First-principles data

amorphous Si3N4 surface with 4.3 NH2 nm⁻² and 4.3 NH nm⁻², reaction N-H* + Hf(NMe2)4 → N-Hf(NMe2)3* + HNMe2 (Hf(NMe2)4 = tetrakis(dimethylamido)hafnium) at a full inhibitor layer of HCOOH (bound by HCOOH + NH2* → CHO2* + NH3; 4.3 per nm²), less one molecule per cell,, 1.16 nm² of surface per supercell
functional: optB88-vdW//r2SCAN+rVV10
remark: not checked against measurements; an unconfirmed saddle; its edge-sharing tetrahedra may be unusually reactive; one patch of a glass that a learned potential made; the slab has a lower form
apparent barrier (transition state vs. separated reactants): -0.53 eV
ΔE‡ (from the adsorbed state): 0.74 eV
ΔE_TS = E_TS(with inhibitor) − E_TS(without inhibitor), best site on each surface: 0.41 eV

amorphous Al2O3 with 7.2×10¹⁴ OH/cm², reaction [C6H4N3]* + Mo(CO)6 → [C6H4N3]Mo(CO)5* + CO at a full inhibitor layer of benzotriazole (bound by benzotriazole + OH* → C6H4N3* + H2O; 3.6 per nm²), less one molecule per cell,, 1.11 nm² of surface per supercell
functional: rev-vdW-DF2//r2SCAN+rVV10
remark: not checked against measurements; an unconfirmed saddle; one patch of a glass that a learned potential made; the slab has a lower form
apparent barrier (transition state vs. separated reactants): 0.88 eV
ΔE‡ (from the adsorbed state): 1.52 eV